Computed values

hexagonal InFeO3, at 9 gigapascals / LDA (remark: not the ground state) / magnetization M 0.53 μB per atom
TiPtGe [P63/mmc] / PBEsol / isotropically averaged Drude plasma energy 4.853 eV / bare in-plane plasma frequency ω_p,ab 3.293 eV / Drude plasma frequency for light polarized along c 6.997 eV / (ρλ)_avg over directions 9.255 10⁻¹⁶ Ω m² / product of resistivity and electron mean free path in the ab plane 23.12 10⁻¹⁶ Ω m² / (ρλ)_c 4.208 10⁻¹⁶ Ω m²
BaPtZn [P63/mmc], +1% uniaxial strain along [11-20] / r²SCAN / a-axis lattice constant 4.424 angstrom / cell parameter along the c axis 9.169 angstrom / density ρ 8.431 g cm⁻³ / average nearest-neighbor distance 2.844 angstrom / shortest Pt–X distance (X in the first shell) 2.562 angstrom / distance from Pt to its farthest first-shell neighbor 2.567 angstrom
Ga5AlN6 [Cmmm], (001) in-plane biaxial strain of +2% / r²SCAN (remark: without LO-TO splitting) / top zone-centre optical mode 653 cm⁻¹
Hf3N2 [R3m] / PET-MAD-S 1.6 (machine-learned potential) / formation enthalpy -1.52 eV per atom
CsPbSb [R3m] / PET-OMat-S (machine-learned potential) / second-order elastic constant C44 9.00 GPa / Poisson's ratio (Hill) 0.308 / longitudinal wave velocity of the polycrystalline aggregate 2.200 km s⁻¹ / transverse wave speed c_T in a polycrystalline solid 1.158 km s⁻¹ / Debye temperature (elastic) 108.2 K
Ta5Mo [Cmmm] / EAM (force field) / V/N 17.6 A^3/atom
ordered In0.125Ga0.875Se0.75S0.25 [P3m1] / HSE06+D3(BJ) / calculated energy gap 1.77 eV